DFT results

DFT (PBEsol) gives monoclinic Cs2KRbS6(010) surface in Cm (7.6 Å thick layer) an ionization potential (IP) of 4.38 eV. HSE06@PBE predicts that rhombohedral CdHgS2(11-20) surface in R3m (6.2 Å thick layer) has an ionization potential (IP) of 6.30 eV.